| formula | space group | case | functional | result |
|---|---|---|---|---|
| SrAu₈Ag₃ | Cm | Ag-site Zn (next to 3 Ag, 12 Au and 1 Sr), 1 out of 9 | r²SCAN | a-axis length 9.561 Å; unit-cell parameter b 5.529 Å; unit-cell edge length c 9.641 Å; average distance from the dopant site to its 16 nearest neighbors 3.409 Å; lattice volume change on a per-atom basis 0.428 % |
| Cd2HgS3 | Cc | Ag substituting for Hg, 1 in 6 | r²SCAN | a-axis length 7.219 Å; unit-cell parameter b 12.44 Å; unit-cell edge length c 7.228 Å; average distance from the dopant site to its 4 nearest neighbors 2.523 Å; lattice volume change on a per-atom basis -0.693 % |
| Sc4RhPd2Ga | R-3m | Ag substituting for Pd, 1 in 8 | r²SCAN | a-axis length 4.661 Å; unit-cell edge length c 22.87 Å; average distance from the dopant site to its 14 nearest neighbors 3.065 Å; lattice volume change on a per-atom basis 0.657 % |
| ordered GeS₀.₂₅Se₀.₇₅ | - | Ge-site Sb (site 1 of 3) in a sheet, 1 out of 16 | GGA-PBEsol | a-axis length 7.781 Å; unit-cell parameter b 8.226 Å; thickness d from the bottommost to the topmost atom 2.713 Å; average distance from the dopant site to its 3 nearest neighbors 2.736 Å; areal strain based on area per atom 1.026 % |
| Cu₂SiS₃ | Cmc2₁ | Si-site Co, with 16.7% cobalt | r²SCAN | a-axis length 10.89 Å; unit-cell parameter b 6.347 Å; unit-cell edge length c 6.065 Å; average distance from the dopant site to its 4 nearest neighbors 2.219 Å; lattice volume change on a per-atom basis 0.136 % |
| CaH₂PbO₂Br₂ | Cm | - | r²SCAN | a-axis length 11.49 Å; unit-cell parameter b 3.939 Å; unit-cell edge length c 7.367 Å |
| Ru2Al3 | I4/mmm | Pd substituting for Ru, 1 in 18 | r²SCAN | a-axis length 3.075 Å; unit-cell edge length c 14.34 Å; average distance from the dopant site to its 14 nearest neighbors 2.805 Å; lattice volume change on a per-atom basis 0.283 % |
| akimotoite (MgSiO₃) | R3̄ | O-site C, 1 out of 42 | HSE | a-axis length 4.740 Å; unit-cell edge length c 13.56 Å; average distance from the dopant site to its 3 nearest neighbors 1.979 Å; lattice volume change on a per-atom basis 0.860 % |
| Ba2Pt5Ga4 | Fmmm | Si substituting for Ga, 1 in 12 | r²SCAN | a-axis length 5.763 Å; unit-cell parameter b 10.34 Å; unit-cell edge length c 15.23 Å; average distance from the dopant site to its 5 nearest neighbors 2.439 Å; lattice volume change on a per-atom basis -0.147 % |
| In2AlAs2Sb | P1 | - | r²SCAN | a-axis length 4.335 Å; unit-cell parameter b 7.504 Å; unit-cell edge length c 11.40 Å |
| wurtzite-derived MgGeN₂ | - | Mg-site vanadium, 1 out of 8 | HSE | a-axis length 5.480 Å; unit-cell parameter b 6.665 Å; unit-cell edge length c 5.141 Å; average distance from the dopant site to its 4 nearest neighbors 2.128 Å; lattice volume change on a per-atom basis 0.355 % |
| LiAlSi₂O₆ | C222 | - | HSE | a-axis length 5.239 Å; unit-cell parameter b 9.079 Å; unit-cell edge length c 5.475 Å |
| Ti₂Ni₂Ag | P4/mbm | Ti-site Zr, 1 out of 12 | r²SCAN | a-axis length 6.944 Å; unit-cell edge length c 2.969 Å; average distance from the dopant site to its 6 nearest neighbors 2.623 Å; lattice volume change on a per-atom basis 1.464 % |
| Ca₅Ge₃H | Fmmm | Ge-site Si (9-fold site), 1 out of 12 | r²SCAN | a-axis length 10.90 Å; unit-cell parameter b 10.92 Å; unit-cell edge length c 14.44 Å; mean dopant–nearest-neighbour distance 2.470 Å; lattice volume change on a per-atom basis -0.127 % |
| Ga3BAs4 | P1 | - | r²SCAN | a-axis length 3.843 Å; unit-cell parameter b 6.666 Å; unit-cell edge length c 6.704 Å |
| SrNi₂Zn₃ | P6/mmm | Ni-site Pt, 1 out of 12 | r²SCAN | a-axis length 5.431 Å; unit-cell edge length c 3.889 Å; average distance from the dopant site to its 6 nearest neighbors 2.565 Å; lattice volume change on a per-atom basis 1.129 % |